{"compound": "Na2S4SiZn", "space_group": "Pc", "system": "in the unit cell of Ag2ZnSiS4", "method": "HSE", "calculated smallest direct gap [eV]": 4.944}
{"compound": "Ba2FNiO3", "space_group": "P4/nmm", "method": "HSE", "transverse speed of sound in a polycrystal [km/s]": 2.519, "elastic Debye temperature [K]": 337.5}
{"compound": "Hf4TiAl3", "space_group": "Fmmm", "method": "GGA-PBEsol", "volume [Å³ per atom]": 18}
{"compound": "WCu5", "space_group": "P-62m", "method": "LDA", "remark": "doubtful: it includes the strain energy of another functional's geometry", "formation energy [eV per atom]": 0.3}